First-principles data

compound; space group; method; remark; E_mix (ref. InGaN2 and InAlN2, both Cm) [meV/atom]
monoclinic In3AlGa2N6; Cm, No. 8; DFT (LDA); doubtful: it includes the strain energy of another functional's geometry; -1.883